{"formula": "LaPd₂Ge₃ (lanthanum palladium germanide)", "sg": "#139", "xc": "DFT-r2SCAN", "net spin moment [μB per atom]": 0.00}
{"formula": "Nb-Cu compound Nb₄Cu₃", "sg": "#191", "xc": "DFT-r2SCAN", "net spin moment [μB per atom]": 0.00}
{"formula": "LaMgPd", "sg": "P-62m", "xc": "DFT-PBEsol", "net spin moment [μB per atom]": 0.00}
{"formula": "Y₇RhV₈O₃₂ (yttrium rhodium vanadium oxide)", "sg": "#82", "xc": "r²SCANh", "remark": "the magnetic order is undecided", "net spin moment [μB per atom]": 0.08}
{"formula": "La3AlO", "sg": "Pm-3m", "xc": "r²SCAN+rVV10", "net spin moment [μB per atom]": 0.00}
{"formula": "Mo₄FeB₃ (molybdenum iron boride)", "sg": "#140", "xc": "DFT-r2SCAN", "net spin moment [μB per atom]": 0.00}
{"formula": "NiIrO₄ (nickel iridium oxide)", "sg": "#65", "xc": "r²SCAN+U", "net spin moment [μB per atom]": 0.00}
{"formula": "ErNiSb (erbium nickel antimonide)", "sg": "#194", "xc": "DFT-r2SCAN", "remark": "4f moments left out", "net spin moment [μB per atom]": 0.00}
{"formula": "NaPd6As4", "sg": "P-6m2", "xc": "DFT-r2SCAN", "net spin moment [μB per atom]": 0.00}
{"formula": "Zr-Rh compound Zr₃Rh", "sg": "#121", "xc": "DFT-r2SCAN", "remark": "the magnetic order is undecided", "net spin moment [μB per atom]": 0.07}
{"formula": "InRh₂S₄ (indium rhodium sulfide)", "sg": "#227", "xc": "DFT-r2SCAN", "net spin moment [μB per atom]": 0.00}
{"formula": "Sc₅GeTe₄", "sg": "#12", "xc": "DFT-r2SCAN", "net spin moment [μB per atom]": 0.00}
{"formula": "Sm₃AgN (samarium silver nitride)", "sg": "#74", "xc": "DFT-r2SCAN", "remark": "4f moments left out", "net spin moment [μB per atom]": 0.00}
{"formula": "ThPdSi", "sg": "P63mc", "xc": "DFT-PBEsol", "net spin moment [μB per atom]": 0.00}
{"formula": "Mg₂HgSe₃ (magnesium mercury selenide)", "sg": "#9", "xc": "DFT-r2SCAN", "net spin moment [μB per atom]": 0.00}
{"formula": "Cs8K8Pb15IrCl48", "sg": "P1", "xc": "r²SCAN+rVV10", "remark": "the magnetic order is undecided", "net spin moment [μB per atom]": 0.01}
{"formula": "In₃Te₂ (indium telluride)", "sg": "#166", "xc": "DFT-r2SCAN", "net spin moment [μB per atom]": 0.00}
{"formula": "ZrCu2Zn", "sg": "Fm-3m", "xc": "DFT-r2SCAN", "net spin moment [μB per atom]": 0.00}
{"formula": "Sc-Mg-Al compound Sc₃Mg₄Al", "sg": "#99", "xc": "DFT-PBEsol", "net spin moment [μB per atom]": 0.00}
{"formula": "Ga₂GeS", "sg": "#122", "xc": "HSE06+D3", "net spin moment [μB per atom]": 0.00}
{"formula": "BiSc₃Te₂ (bismuth scandium telluride)", "sg": "#63", "xc": "r²SCAN+rVV10", "net spin moment [μB per atom]": 0.00}
{"formula": "Pb24Ti7SnO40", "sg": "P1", "xc": "r²SCANh", "net spin moment [μB per atom]": 0.00}
{"formula": "Gd-Ni compound GdNi", "sg": "#63", "measured": "saturation moment per atom = 3.7 μB (bulk magnetization)", "xc": "DFT-r2SCAN", "net spin moment [μB per atom]": 3.72}
{"formula": "Ta₂NbN (tantalum niobium nitride)", "sg": "#129", "xc": "DFT-r2SCAN", "net spin moment [μB per atom]": 0.00}
{"formula": "Y-Cu-Zn compound YCu₂Zn₉", "sg": "#141", "xc": "DFT-PBEsol", "net spin moment [μB per atom]": 0.00}
{"formula": "Pt₇Sb₃ (platinum antimonide)", "sg": "#139", "xc": "DFT-r2SCAN", "net spin moment [μB per atom]": 0.00}
{"formula": "Co3Al2B2", "sg": "Cmmm", "xc": "DFT-r2SCAN", "net spin moment [μB per atom]": 0.32}
{"formula": "TaO2", "sg": "P21/c", "xc": "DFT-r2SCAN", "net spin moment [μB per atom]": 0.00}
{"formula": "CuHf₂₃N₁₂ (copper hafnium nitride)", "sg": "#25", "xc": "DFT-r2SCAN", "net spin moment [μB per atom]": 0.00}
{"formula": "AgCuZnSiTe₄", "sg": "#7", "xc": "DFT-HSE06", "net spin moment [μB per atom]": 0.00}
{"formula": "Mo-Zn compound MoZn₇", "sg": "#225", "xc": "DFT-r2SCAN", "net spin moment [μB per atom]": 0.00}
{"formula": "Nb₂VAlB₈ (niobium vanadium aluminum boride)", "sg": "#191", "xc": "DFT-r2SCAN", "net spin moment [μB per atom]": 0.00}